Q: What does HSE06 give for the (001) surface of Cu2MgSiTe3S (Cm) (ending in half a plane of Cu over 2 Te, from the bulk band edges)?
A: The ionization energy is 5.04 eV.

Task: estimate the HSE06 result for Mg substituting for In (Mg(In)) in In3AlSb4 (I-42m) (2a (0, 0, 0)).
Answer: transition level above valence band (0/-1) 0.02 eV and transition level below conduction band (0/-1) 0.81 eV

Task: estimate the HSE06 result for Si on Ga's site in Ga7BN8 (Cm) (site 2a at 0.52 0 0.0).
Answer: transition level above valence band (+1/0) 3.40 eV and transition level below conduction band (+1/0) 0.03 eV

Task: estimate the r2SCAN+rVV10 with HSE06 band edges result for Mo vacancy in Cu2MoSe4 (P-42m).
Answer: transition level above valence band (+1/0) 0.31 eV, transition level below conduction band (+1/0) 1.04 eV, transition level above valence band (0/-1) 0.94 eV and transition level below conduction band (0/-1) 0.41 eV

Q: What does r2SCAN give for the (001) surface of Ti2Pt2AlSb (I-42d) (ending in half a plane of Pt over Ti2AlSb)?
A: The work function is 4.19 eV.

Task: estimate the r2SCAN result for V in dilute solid solution in Ni4Ge3Si (P21/m) (remark: it replaces Ni).
Answer: heat of solution at saturation 1.16 eV, change of volume 5.4 Å³ per solute atom and solute moment 1.1 μB

Task: estimate the r2SCAN with HSE06 band edges result for Ag vacancy in BaAgSeF (P4/nmm).
Answer: transition level above valence band (0/-1) 0.07 eV and transition level below conduction band (0/-1) 2.19 eV

Task: estimate the r2SCAN result for a randomly substituted solid solution of (Ag0.375Cu0.625)2ZnSiS4 (Pc).
Answer: mean nearest neighbour distances (Ag–S) 2.51 Å and mean nearest neighbour distances (Cu–S) 2.32 Å

Q: What does r2SCAN give for the Ca3SiO (1 2 1) surface (Imma) (terminated by 2 Ca over Ca) (remark: The ionisation energy lies outside the usual range, so it may be wrong)?
A: The empty surface states below conduction bottom is 0.15 eV and the tensile surface stress averaged over directions is 0.8 N/m.

Q: What does r2SCAN+rVV10 give for a randomly substituted solid solution of Ge(Se0.75S0.25)2 (I-42d)?
A: The volume is 26.1 Å³/atom.

Q: What does HSE06 give for a randomly substituted solid solution of Lu0.875Sc0.125VO4 (I41/amd)?
A: The calculated band gap is 4.43 eV.

Q: What does HSE06 give for a pair made of Be substituting for Al and Te substituting for As (Be(Al)–Te(As)) in B3 aluminum arsenide?
A: The binding energy (positive if they attract) (Fermi level at the valence band's top) is 0.63 eV, the binding energy (positive if they attract) (Fermi level at mid-gap) is 0.63 eV, the binding energy (positive if they attract) (Fermi level at the conduction band's bottom) is 0.63 eV and the binding energy (positive if they attract) (between neutral defects) is 2.72 eV.

Task: estimate the HSE06 result for an interstitial Cr atom (Cr(i)) in cubic dysprosium(III) oxide (remark: further charges may be stable; 4f levels left out).
Answer: transition level above valence band (+4/+3) 0.34 eV, transition level below conduction band (+4/+3) 5.14 eV, transition level above valence band (+3/+2) 3.01 eV, transition level below conduction band (+3/+2) 2.47 eV, transition level above valence band (+2/+1) 4.27 eV and transition level below conduction band (+2/+1) 1.22 eV

Q: What does r2SCAN with HSE06 band edges give for C substituting for As (C(As)) in ZnSnAsP (I212121) (in the growth regime where the defect forms most readily)?
A: The formation energy with Fermi level in mid gap is 2.34 eV.

Task: estimate the r2SCAN+rVV10 result for the BiAs3S6 (1 0 -2) surface (P21/m) (terminated by Bi over S).
Answer: outer atoms move out from slab middle (Bi) -0.11 Å

Q: What does r2SCAN with HSE06 band edges give for Sn substituting for Bi (Sn(Bi)) in tetragonal scheelite bismuth orthovanadate (I41/a)?
A: The zero phonon line (hole capture at charge -1) is 1.87 eV, the relaxation energy (hole capture at charge -1) is 0.75 eV, the mean phonon energy (hole capture at charge -1) is 54 meV, the lower bound on the Huang Rhys factor (hole capture at charge -1) is 14.1, the classical barrier to nonradiative capture (hole capture at charge -1) is 0.41 eV and the emission peak if radiative (hole capture at charge -1) is 1.12 eV.